Q: What does PBEsol give for the band of the antisymmetric deformation of CH3 bonded to N (mixed with the antisymmetric deformation of CH3 bonded to C; scissor of CH2 bonded to C and N; 5 modes per cell) at the reacting site before the step O-H* + (O)2Hf(NEtMe)2* → (O)3Hf(NEtMe)* + HNEtMe (earlier: Hf(NEtMe)4 binds at O-H and loses NEtMe as HNEtMe, then the grafted group loses NEtMe as HNEtMe to another O-H) on amorphous SiO2 with 4.1 OH per nm² (1.5 nm² cell) (remark: not checked against measurements; one small patch, and a learned potential made the glass)?
A: The infrared intensity (per cell, field normal to the surface) is 11 km/mol.